DFT results

Ca4GeBi in C2/c / r2SCAN / quadrupole coupling size (Bi): 194 MHz / highest NQR line (Bi): 31.5 MHz